DFT results

1. reaction chd* → cyclo[CH2CHCHCHCHCH]* + H* on Ir(111) precovered with 1.9 (MeCp) per nm², 1.61 nm² cell, chd: 1,3-cyclohexadiene: harmonic transition-state theory on rev-vdW-DF2 (remark: this method missed its lab check on clean surfaces' barriers; may be too fast, as any rise to the separated fragments isn't counted) log10 of the forward rate constant in s⁻¹ (200 °C) 7.3, log10 of the forward rate constant in s⁻¹ (300 °C) 8.3, log10 of the forward rate constant in s⁻¹ (400 °C) 9.1
2. elementary step Ru(acac)3* → Ru(CH3C(O)CHC(CH2)O)(acac)2* + H* on Ru(0001) with 5.7 NH nm⁻² preadsorbed, 1.59 nm² cell, acac: acetylacetonate: harmonic transition-state theory on RPBE//rev-vdW-DF2 (remark: may be too fast, as any rise to the separated fragments isn't counted; the reactant is unbound in this method, so this means little) log10 of the forward rate constant in s⁻¹ (200 °C) 11.0, log10 of the forward rate constant in s⁻¹ (300 °C) 11.2, log10 of the forward rate constant in s⁻¹ (400 °C) 11.4
3. reaction Rh(MeCp)(chd)* → Rh(chd)* + (MeCp)* on Rh(211), chd: 1,3-cyclohexadiene: harmonic transition-state theory on RPBE//rev-vdW-DF2 (remark: an adsorbate's ring lies on the surface, and has nearly left its metal; no saddle, as the path falls straight to the products) log10 of the forward rate constant in s⁻¹ (200 °C) 13.0, log10 of the forward rate constant in s⁻¹ (300 °C) 13.1, log10 of the forward rate constant in s⁻¹ (400 °C) 13.1
4. CH3CH(CH3)OH* → CH3CH(CH3)O* + H* on Mo(110) precovered with 10.7 O/nm², simulation cell of 1.12 nm² in the surface plane: harmonic transition-state theory on r2SCAN+rVV10//rev-vdW-DF2 (remark: the same calculation in rev-vdW-DF2 missed its lab check on clean surfaces' barriers; the layer has a lower arrangement that the search missed; may be too fast, as any rise to the separated fragments isn't counted) log10 of the forward rate constant in s⁻¹ (200 °C) 6.8, log10 of the forward rate constant in s⁻¹ (300 °C) 7.9, log10 of the forward rate constant in s⁻¹ (400 °C) 8.7